Computed values

HSE06 hybrid DFT predicts that the V_Ga–N_P complex in 3C-GaP (charge -1, spin 1, about C3v symmetry, nucleus: P with 4 Ga at 2.36 to 2.37 Å, 3.92 Å from the atom with the most spin, mean of 3 alike) has a net spin on the atom (in its Voronoi cell) of 0.030 electrons, a net s spin on the atom (in its PAW sphere) of 0.001 electrons and a net p spin on the atom (in its PAW sphere) of 0.018 electrons.
r2SCAN meta-GGA gives an O atom (bonded to 1 In, 1 Ga and 1 Zn; 3.59 Å from the defect) at interstitial H (charge +1; as a hydroxyl; nearest metals Zn at 2.3 Å, Ga at 2.3 Å, Zn at 2.8 Å, Ga at 2.9 Å and Ga at 3.0 Å) in amorphous In-Ga-Zn oxide (In:Ga:Zn = 1:3:2) (remark: such values missed their lab check; a learned potential made the glass; includes a lasting rearrangement of the glass) a quadrupole coupling C_Q of ¹⁷O of 6.54 MHz and a field-gradient asymmetry η of 0.22.
DFT (PBEsol) gives randomly placed Ir atoms on Cu sites in CuAl2 (I4/mcm) (11.9 per 100 lattice sites, or 36% of the Cu sites) a shortest distance from Ir to the nearest Ir of 2.57 Å, a shortest distance from Ir to the nearest Cu of 2.39 Å, a shortest distance from Ir to the nearest Al of 2.48 Å, a shortest distance from Cu to the nearest Cu of 2.28 Å, a shortest distance from Cu to the nearest Al of 2.49 Å and a shortest distance from Al to the nearest Al of 2.69 Å.
r2SCAN on r2SCAN+rVV10 geometries gives a C atom (in C5O5W; bonded to O and W; C-O 1.14 Å, C-W 2.05 Å; one of 4 alike) of the adsorbed product of the step W(CO)6 → W(CO)5* + CO on α-cristobalite SiO₂(101) surface with 4.9 single silanol groups per nm² (at a coverage of 0.61/nm²) (remark: the product may have lower forms) a Bader charge of C (ground state) of 0.86 e, a Bader charge of C (with the core hole, counting its charge) of 0.32 e, an adsorbate's gain of Bader electrons with the core hole (which overstates the charge transfer) of 0.07 and a range of the initial-state C 1s shifts over the like atoms (highest less lowest) of 0.11 eV.
r2SCAN-D4//ωB97X-D3(BJ) predicts that the gas-phase abstraction Cu(iPr-amd) + O → Cu(CH₃CH(CH₃)NC(CH₂)NCH(CH₃)CH₃) + OH (iPr-amd: N,N'-diisopropylacetamidinate) (remark: the same calculation in ωB97M-V missed its lab check on transition metals' reaction enthalpies) has a reaction enthalpy at 298 K of -57.6 kJ/mol.
rev-vdW-DF2//r2SCAN+rVV10 predicts that RuO₄ adsorbed on H-terminated Ge(100)-(2×1) with one H per dimer atom (coverage 0.78 per nm², reacted: split into GeRuO3H (with GeH from the surface, on Ge) and O (on Ge), 1 Ru-O bond opened) (remark: not checked against measurements; other products may be lower) has a reactive adsorption energy from the gas (negative if exothermic) of -3.35 eV.
PBEsol on HSE06 geometries gives a technetium dopant on a hafnium site in m-HfO₂ (charge -2, spin 1/2, about C1 symmetry, nucleus: Hf with 7 O at 2.03 to 2.27 Å, 3.13 Å from the atom with the most spin) (remark: hardly checked against measurements for such a metal; the isotropic part lacks core polarization) an isotropic ¹⁷⁷Hf hyperfine coupling a of 14.7 MHz and an axial ¹⁷⁷Hf hyperfine coupling b (A∥ = a + 2b) of -0.20 MHz.
HSEsol gives Ca on Y's site next to Zr on Y's site in cubic Y2O3 (Ia-3) (in its lowest form at each charge) (remark: not checked against measurements) a transition level above valence band (+1/0) of 0.33 eV, a pressure coefficient of the transition level's height above the valence band (+1/0) of -7 meV/GPa and a pressure coefficient of the transition level's depth below the conduction band (+1/0) of 34 meV/GPa.
HSE06 hybrid DFT predicts that H_i near the o-HfO₂(100)/a-Al₂O₃ interface (0.7 Å into orthorhombic HfO₂ from interface 1, bonded to 1 O in charge state +1 and to 2 Hf in charge state -1) (remark: one site in one model; shallow levels aren't counted; its depth differs with its charge) has a stable charge with the Fermi level at the VBM of orthorhombic HfO2 of 1 e and a stable charge with the Fermi level at the CBM of orthorhombic HfO2 of -1 e.
HSE06-D3(BJ) on r2SCAN+rVV10 geometries gives one CH₄ molecule on a free-standing h-BN sheet one atomic layer thick with a hole made by removing 16 atoms in four pyrene-fused rings, its 10 edge atoms each bearing a single H (the relaxed defect's two sides differ, and one is called the upper, in its physisorption well on the way in from above) a calculated gap between the filled and empty levels at Γ (in a periodic sheet of 122 atoms) of 5.78 eV.
LAK on r2SCAN geometries gives an O atom (bonded to 4 Zn; 3.46 Å from the defect) at an O vacancy holding one H (charge -1; as H on metal; the missing O was bonded to 2 In and 1 Zn; nearest metals In at 1.8 Å, In at 1.9 Å, Zn at 2.2 Å, Ga at 3.3 Å and Zn at 3.5 Å) in a-InGaZnO₄ model prepared by cooling at 3 K/ps (remark: such values missed their lab check; a learned potential made the glass; it may ionize in a larger cell; metals trap two of the electrons, and in HSE06 such forms are almost never as stable as charge +1) a quadrupole coupling C_Q of ¹⁷O of -1.42 MHz.
r2SCAN meta-GGA predicts that P63mc 4H-SiC with 1.56% substitution of Si by Se (7.6×10²⁰ cm⁻³) (neutral dopants periodically arranged on quasi-cubic sites (4 C neighbors, symmetry 3m), undoped lattice constants from r2SCAN, SOC omitted) (remark: not checked against measurements; another form is close in energy, and other methods may prefer it) has a calculated mean energy of the impurity band in the gap (above the valence band edge) of 1.86 eV, a calculated bottom of the impurity band in the gap (above the valence band edge) of 1.52 eV, a calculated top of the impurity band in the gap (above the valence band edge) of 2.01 eV, a filling of the impurity band in the gap of 100 %, a share on Se of the impurity band in the gap of 21 % and a share on Se's neighbors of the impurity band in the gap of 45 %.
ωB97X-D3(BJ) gives gaseous MnCp(CO)2(NH3)⁺ (doublet, cation of: amminedicarbonyl(cyclopentadienyl)manganese) a zero-point energy of 3.876 eV.
HSE06 on r2SCAN geometries gives an O atom (bonded to 3 Ga; 2.73 Å from the defect) at interstitial H (charge -1; as a hydroxyl; nearest metals Ga at 2.4 Å, Ga at 2.4 Å, Ga at 2.5 Å, In at 2.6 Å and Ga at 2.8 Å) in amorphous phase of In-Ga-Zn-O with 1:4:1 cation stoichiometry (remark: such values missed their lab check; a learned potential made the glass; metals trap two of the electrons, and in HSE06 such forms are almost never as stable as charge +1; includes a lasting rearrangement of the glass) a quadrupole coupling C_Q of ¹⁷O of 4.99 MHz.
PBEsol ΔSCF on r2SCAN+rVV10 geometries predicts that an O atom (bonded to C; one of 5 alike) of intact adsorbed Mo(CO)6 on bare GaN(101̄0) surface (at a coverage of 1.01/nm²) (remark: its lab check passed, but had no case like this) has a core-level O 1s binding energy (from the vacuum level of the adsorbate-free surface, calibrated to one measured line) of 538.53 eV.
HSE06 ΔSCF predicts that an O atom (bonded to 2 Hf at 1.95 to 1.97 Å with an angle of 112°; 4.5 Å from the defect's centre; 0.3 Å into the monoclinic HfO2 from the interface) at interstitial H (charge -1; 4.1 Å into the amorphous SiO2 from the interface) in a stack of (001)-oriented monoclinic HfO₂ on amorphous SiO₂ (remark: atoms' shifts narrowly missed their lab check; one small model of the interface) has a core-level O 1s binding-energy shift (relative to the same atom without the defect) of -2.51 eV.